DFT results

1. two-atom system of uncharged Te and Bi in free space, different orbitals for different spins, lowest state found: scalar-relativistic r²SCAN net number of unpaired spins (0.4 Å apart) 3, net number of unpaired spins (0.45 Å apart) 1, net number of unpaired spins (0.5 Å apart) 1, net number of unpaired spins (0.6 Å apart) 1, net number of unpaired spins (0.7 Å apart) 1, net number of unpaired spins (0.8 Å apart) 3
2. amorphous SiCN:H with a hydrogen content of 39 at.% (simulation cell Si36N22C28H54), reaction Si-C + HF → Si-F + H-C of one molecule with one Si-C bond, for one 1.92 Å Si–C bond selected for low transition-state energy, attacked Si coordinated by 2 N and 2 C, leaving C by 1 H and 3 Si, at 93°, 102° and 146° to the breaking bond: transition-state theory on r²SCAN+rVV10 (remark: not checked against measurements; the glass is a bond-switching model; no tunnelling or back reaction) log10 of the prefactor in s⁻¹ (including the zero-point term, 25 °C) 13.8, log10 of the rate constant in s⁻¹ (once the molecule is beside the bond, 400 °C) 8.6, log10 of the rate per bond in s⁻¹ (in equilibrium with the gas at 1 bar, 400 °C) 4.8, log10 of the prefactor in s⁻¹ (including the zero-point term, 400 °C) 12.8, log10 of the rate constant in s⁻¹ (once the molecule is beside the bond, 900 °C) 10.1, log10 of the rate per bond in s⁻¹ (in equilibrium with the gas at 1 bar, 900 °C) 5.3
3. MeCHO adsorbed on Si(100)-(2×1), with one Cl on each dimer atom, 0.85 intact molecules per nm²: r²SCAN+rVV10 (remark: at best metastable, as a reacted form is lower in r2SCAN+rVV10) deformation energy of the surface 0.00 eV, deformation energy of the adsorbate 0.00 eV, interaction energy of the deformed adsorbate and surface -0.22 eV, nonlocal dispersion term of the adsorption energy -0.12 eV
4. clean (110) facet of Mo, reaction InCp → C5H4In* + H* (by C-H scission; InCp = (cyclopentadienyl)indium), 1.12 nm² supercell: r²SCAN+rVV10 Bader charge of the reacting C atom at the transition state -0.49 e, Bader charge of the reacting H atom at the transition state -0.13 e
5. the reaction CH3N(C)CH2CH2N(CH2)CH3* → CH3N(C)CH2CH2N(CH)CH3* + H* on Al/Ni-terminated NiAl(110): harmonic transition-state theory on optB88-vdW//rev-vdW-DF2 (remark: the same calculation in rev-vdW-DF2 missed its lab check on barriers) log10 of the forward rate constant in s⁻¹ (200 °C) 5.5, log10 of the forward rate constant in s⁻¹ (300 °C) 6.8, log10 of the forward rate constant in s⁻¹ (400 °C) 7.7, log10 of the backward rate constant in s⁻¹ (300 °C, per site at unit coverages) 7.6
6. a-InGaZnO4, O vacancy holding two H (charge +1; as two H on metals; the missing O was bonded to 2 In, 1 Ga and 1 Zn; nearest metals In at 2.1 Å, Zn at 2.2 Å, Ga at 2.3 Å, In at 2.7 Å and Zn at 3.1 Å): DFT-HSE06 (remark: not checked against measurements; a learned potential made the glass; the structure isn't a minimum in HSE06) energy relative to the mean of the two neighbouring charge states (positive if this form is never stable) 2.17 eV
7. amorphous In-Ga-Zn-O (In:Ga:Zn = 2:1:1), O atom (bonded to 3 In and 1 Zn at 1.92 to 2.56 Å), no defects, quench #2: r²SCAN with semicore states (remark: such values missed their lab check; a learned potential made the glass) quadrupole coupling C_Q of ¹⁷O 3.76 MHz
8. SiH3(NMe2) adsorbed on bare MgO(100), coverage 0.71 per nm², intact: rev-vdW-DF2//r²SCAN+rVV10 (remark: not checked against measurements) adsorption energy (negative if bound) -0.86 eV
9. alpha-Al2O3, (Mg_Al–C_O) defect complex, charge +1, C1 symmetry, local vibrational mode: the only one: RPBE at r²SCAN's lattice (remark: its lab check passed, but had no case like this; may lie within the host's longitudinal optical band) harmonic wavenumber 898 cm-1
10. transition state for the gas-phase addition reaction MoO2Cl2 + SiH2Cl2 → MoO(SiH2ClO)Cl3, on the S = 0 spin surface: ωB97X-D3(BJ) magnitude of the imaginary frequency 169 cm-1, total Hirshfeld charge on the first reactant's atoms 0.04 e
11. cubic RuAl (Pm-3m), Mg diffusion via vacancies, replacing ruthenium, with a ruthenium-site vacancy as its partner: optB86b-vdW on r²SCAN geometries (remark: not checked against measurements; an upper bound; activation energies built on it missed their lab check) migration barrier (in all three dimensions) 2.23 eV, top of the highest hop in which the guest moves (above the lowest guest-vacancy pair) 1.57 eV
12. (-111)-oriented monoclinic HfO2 after surface hydroxylation (2.3 × 10¹⁴ terminal and 2.3 × 10¹⁴ bridging OH groups/cm²), O atom (in C9H17HfN2O3; bonded to O and C; one of 2 alike) of the adsorbed product of the step O-Hf(C5H5)(NMe2)2* + O3 → O-Hf(NMe2)2(C5H5O3)* (earlier: HfCp(NMe2)3 binds at O-H and loses NMe2 as HNMe2), coverage = 0.76/nm2: r²SCAN ΔSCF on r²SCAN+rVV10 geometries (remark: its lab check passed, but had no case like this; the product may have lower forms) initial-state part of the O 1s shift (relative to the substrate's own line) 2.19 eV
13. substrate-free Hf0.5Zr0.5O2 film 6 cation layers thick, cut parallel to the (001) plane of the monoclinic P21/c crystal, ordered in alternate Hf and Zr planes, lattice relaxed in the film plane, areas from the initial cut, zero adsorbate coverage: r²SCAN+rVV10 (remark: not checked against measurements) energy of the crystal that it was cut from relative to the bulk monoclinic (P21/c) phase 0.4 meV per cation
14. electron-induced heterolytic cleavage MoCl6 → MoCl5⁺ + Cl⁻ in the gas phase: B2GP-PLYP-D3(BJ)//ωB97X-D3(BJ) (remark: not checked against measurements) thermochemical threshold energy at 0 K 6.98 eV
15. CCHCHC* → CHCHC* + C* step on the Al-terminated (001) facet of θ-CuAl2: rev-vdW-DF2 (remark: not checked against measurements) reaction energy (each species adsorbed separately) 0.25 eV
16. gas-phase dissociative ionization e⁻ + AcOEt → CH3CHOC(O)CH3 + H⁺ + 2 e⁻, parent molecule: ethyl acetate: ωB97M-V//ωB97X-D3(BJ) thermochemical threshold energy at 0 K 17.56 eV